First-principles data

Q: What does DFT (r2SCAN) give for a Si dangling bond (Si_2O≡Si•) near the interface of the HfO₂/SiO₂ stack with Si(001) (model 2) (0.5 Å into the Si from interface 1, the upper (001) face of Si against SiO2, total charge -1, reaction: Si-H + H in a bond of the channel → bare Si + H2) (remark: one path at one site in one model; the bonds that change differ from those named; an end point may not be fully relaxed; the reactants have a lower arrangement; the same calculation in HSE06 missed its lab check)?
A: The energy of the initial state relative to the neutral dangling bond alone, H2 in the gas and an electron at the conduction edge of Si is -0.05 eV.

Q: What does DFT (r2SCAN) give for a near-interface N-Si2 dangling bond in the Si₃N₄/Si(001) system (0.0 Å into the Si from interface 2, total charge -1, reaction: N-H + H in a bond of the channel → bare N + H2) (remark: one path at one site in one model; the bonds that change differ from those named; not checked against measurements)?
A: The energy of the initial state relative to the neutral dangling bond alone, H2 in the gas and an electron at the conduction edge of Si is -0.99 eV and the energy of the transition state relative to the neutral dangling bond alone, H2 in the gas and an electron at the conduction edge of Si is 0.20 eV.